* shorted ZrO2-based FeCAP (Pca21 phase, (001) orientation) with NiSi2(001) electrodes terminated by nickel, 8 cation planes thick, fluorite-type NiSi2 strained to fit the film, abrupt single-domain model, polarization counted from cubic fluorite: r2SCAN+rVV10 (remark: the same calculation in HSE06 missed its lab check; the electrode is strained by up to 5.8%) n-type SBH (polarization into the interface) 2.80 eV, depth of the valence-band maximum below the electrode Fermi level (P toward the interface) 1.59 eV
* (0001)-oriented wurtzite ZnO between short-circuited zirconium-terminated ZrN(111) electrodes, 8 cation planes thick, rock-salt ZrN strained to fit the film, single domain: PBEsol with a finer k-mesh on r2SCAN+rVV10 geometries (remark: the same calculation in HSE06 missed its lab check; an interface reacted; sensitive to the k-mesh; a band edge is near the Fermi level in r2SCAN+rVV10, so carriers may spill into the film) conduction-band offset from the electrode Fermi level (P away from the interface) -0.53 eV, n-type SBH (polarization into the interface) -0.33 eV, Schottky barrier for holes Φ_Bp (P away from the contact) 1.24 eV, depth of the valence-band maximum below the electrode Fermi level (P toward the interface) 1.04 eV
* a shorted capacitor of wurtzite Al0.67Sc0.33N (0001) between Au(001) electrodes, 8 cation planes thick, ordered alloy with zigzag chains of the rarer cation, fcc Au strained to fit the film, abrupt single-domain model: LDA on r2SCAN+rVV10 geometries (remark: the same calculation in HSE06 missed its lab check) conduction-band offset from the electrode Fermi level (P away from the interface) 1.66 eV, n-type SBH (polarization into the interface) 1.09 eV, Schottky barrier for holes Φ_Bp (P away from the contact) 0.89 eV, depth of the valence-band maximum below the electrode Fermi level (P toward the interface) 1.47 eV
* (001)-oriented polar orthorhombic Hf0.5Zr0.5O2 (space group Pca2_1) between short-circuited oxygen-terminated IrO2(100) electrodes, 8 cation planes thick, ordered alloy, rutile IrO2 strained to fit the film, abrupt single-domain model, polarization counted from cubic fluorite, with 1/2 O added and 1/2 H added for each outermost cation at its top interface, polarized toward the top interface: r2SCAN+rVV10 (remark: the same calculation in HSE06 missed its lab check; sensitive to spin) conduction-band offset from the electrode Fermi level (P away from the interface) 3.62 eV, n-type SBH (polarization into the interface) 3.75 eV, Schottky barrier for holes Φ_Bp (P away from the contact) 1.01 eV, depth of the valence-band maximum below the electrode Fermi level (P toward the interface) 0.87 eV
* short-circuited capacitor of tetragonal P4mm PbZr0.5Ti0.5O3(001) with Rh-terminated RhAl(001) electrodes, 17 cation planes thick, ending in PbO, ordered alloy, CsCl-type RhAl strained to fit the film, abrupt single-domain model: PBEsol with a finer k-mesh on r2SCAN+rVV10 geometries (remark: the same calculation in HSE06 missed its lab check; the electrode is strained by up to 5.2%) conduction-band offset from the electrode Fermi level (P away from the interface) 1.26 eV, n-type SBH (polarization into the interface) 0.80 eV, Schottky barrier for holes Φ_Bp (P away from the contact) 1.14 eV, depth of the valence-band maximum below the electrode Fermi level (P toward the interface) 1.60 eV
* short-circuited SrVO3(001)/ZrO2(001)/SrVO3(001) capacitor with a polar Pca2_1 film and SrO-terminated electrodes, 8 cation planes thick, cubic perovskite SrVO3 strained to fit the film, abrupt single-domain model, polarization counted from cubic fluorite: LDA on r2SCAN+rVV10 geometries (remark: the same calculation in HSE06 missed its lab check; the electrode is strained by up to 6.3%; sensitive to spin) conduction-band offset from the electrode Fermi level (P away from the interface) 1.20 eV, n-type SBH (polarization into the interface) 1.78 eV, Schottky barrier for holes Φ_Bp (P away from the contact) 2.59 eV, depth of the valence-band maximum below the electrode Fermi level (P toward the interface) 2.01 eV
* short-circuited Zr(0001)/Pca2_1-ZrO2(001)/Zr(0001) heterostructure, 8 cation planes thick, hcp Zr strained to fit the film, abrupt single-domain model, polarization counted from cubic fluorite: RPBE on r2SCAN+rVV10 geometries (remark: the same calculation in HSE06 missed its lab check; the electrode is strained by up to 6.2%; an electrode reconstructed) conduction-band offset from the electrode Fermi level (P away from the interface) 0.60 eV, n-type SBH (polarization into the interface) 0.45 eV
* (001)-oriented polar orthorhombic Hf0.5Zr0.5O2 (space group Pca2_1) between short-circuited titanium-terminated TiN(111) electrodes, 8 cation planes thick, ordered alloy, at -1% biaxial strain, rock-salt TiN strained to fit the film, abrupt single-domain model, polarization counted from cubic fluorite: PBEsol with a finer k-mesh on r2SCAN+rVV10 geometries (remark: the same calculation in HSE06 missed its lab check) n-type SBH (polarization into the interface) 0.86 eV
* WSi2(110)/w-ZnO(0001)/WSi2(110) heterostructure under short-circuit boundary conditions, 8 cation planes thick, tetragonal WSi2 strained to fit the film, abrupt single-domain model: PBEsol on r2SCAN+rVV10 geometries (remark: the same calculation in HSE06 missed its lab check; the electrode is strained by up to 5.8%; carriers spilled into the film in r2SCAN+rVV10, so barriers and fields reflect a pinned band edge, not the interface) conduction-band offset from the electrode Fermi level (P away from the interface) -0.93 eV, n-type SBH (polarization into the interface) -0.01 eV, Schottky barrier for holes Φ_Bp (P away from the contact) 1.64 eV, depth of the valence-band maximum below the electrode Fermi level (P toward the interface) 0.71 eV
* a shorted capacitor of wurtzite AlN (0001) between Ru(0001) electrodes, 16 cation planes thick, hcp Ru strained to fit the film, abrupt single-domain model: PBEsol on r2SCAN+rVV10 geometries (remark: the same calculation in HSE06 missed its lab check; sensitive to the k-mesh) conduction-band offset from the electrode Fermi level (P away from the interface) 2.54 eV, n-type SBH (polarization into the interface) 2.70 eV, Schottky barrier for holes Φ_Bp (P away from the contact) 1.68 eV, depth of the valence-band maximum below the electrode Fermi level (P toward the interface) 1.53 eV
* (0001)-oriented wurtzite Al0.75Y0.25N between short-circuited nitrogen-terminated ZrN(111) electrodes, 8 cation planes thick, ordered alloy with zigzag chains of the rarer cation, rock-salt ZrN strained to fit the film, single domain: r2SCAN+rVV10 (remark: the same calculation in HSE06 missed its lab check; an electrode reconstructed; an interface reacted) conduction-band offset from the electrode Fermi level (P away from the interface) 2.77 eV, n-type SBH (polarization into the interface) 1.92 eV, Schottky barrier for holes Φ_Bp (P away from the contact) 0.56 eV, depth of the valence-band maximum below the electrode Fermi level (P toward the interface) 1.40 eV
* (0001)-oriented wurtzite Ga0.67Sc0.33N between short-circuited aluminum-terminated NiAl(001) electrodes, 8 cation planes thick, ordered alloy with zigzag chains of the rarer cation, CsCl-type NiAl strained to fit the film, abrupt single-domain model: PBEsol with a finer k-mesh on r2SCAN+rVV10 geometries (remark: the same calculation in HSE06 missed its lab check) conduction-band offset from the electrode Fermi level (P away from the interface) 0.66 eV, n-type SBH (polarization into the interface) 1.56 eV, Schottky barrier for holes Φ_Bp (P away from the contact) 2.40 eV, depth of the valence-band maximum below the electrode Fermi level (P toward the interface) 1.50 eV